A H_i-Sn_Si pair in Si (elemental silicon) (charge 0, spin 1/2, about C3v symmetry, nucleus: Si with 3 Si at 2.34 to 2.35 Å and 1 Sn at 2.55 Å, 2.55 Å from the atom with the most spin, mean of 3 alike) was studied in PBEsol on HSE06 geometries (remark: this charge is never the stable one; sensitive to the k-mesh), where its Voronoi spin population of the atom equals 0.029 electrons.
Within r2SCAN on HSE06 geometries, Cr_Si in 4H-carborundum (4H polytype, charge 0, spin 1, on the quasi-cubic site of Si, about C3v symmetry, nucleus: C with 3 Si at 1.88 Å and 1 Cr at 1.97 Å, 1.97 Å from the atom with the most spin) is found to have a Voronoi spin population of the atom of -0.035 electrons.
V_O in α-quartz silicon dioxide (charge -1, spin 1/2, about C1 symmetry, nucleus: Si with 3 O at 1.66 to 1.70 Å and 1 Si at 2.43 Å, 2.43 Å from the atom with the most spin) was studied in HSE06 (remark: a lower, rearranged state exists), where its Voronoi spin population of the atom equals 0.291 electrons, its l = 0 projected spin population in the atom's PAW sphere equals 0.063 electrons, its Np↑ − Np↓ in the atom's PAW sphere equals 0.061 electrons and its d-orbital spin population in the atom's PAW sphere equals 0.014 electrons.
Within DD-PBE0 on HSE06 geometries, a V_O-C_O pair in HfO2 (hafnium dioxide) [Pca2_1, orthorhombic] (charge -1, spin 1/2, on the O site with 3 Hf at a mean 2.10 Å and the O site with 4 Hf at a mean 2.18 Å, about C1 symmetry, nucleus: Hf with 6 O at 2.09 to 2.21 Å, with the most spin) (remark: this charge is never the stable one; the electron may be partly the host's own) is found to have a Voronoi spin population of the atom of 0.319 electrons.
Within r2SCAN on HSE06 geometries, Mn on Si's site in β-Si3N4 [P63/m] (charge +1, spin 1, about Cs symmetry, nucleus: Si with 4 N at 1.72 to 1.77 Å, 3.11 Å from the atom with the most spin, mean of 2 alike) is found to have a Voronoi spin population of the atom of 0.008 electrons.